Simulation summary

At the HSE06 level, a substitutional S impurity at the P site (SP) in PTeY$_2$ [R3m] (S doping level: 14.3%) shows a D(E) averaged from about 0.4 eV below to about 0.4 eV above E$_F$ of 0.375 states/eV per atom.

At the HSE03 level, a substitutional Li impurity at the Ni site (LiNi) in AuHfNi$_4$ [F-43m] (1 in every 16 substituted) shows a D(E) averaged from about 0.4 eV below to about 0.4 eV above E$_F$ of 0.450 states/eV per atom.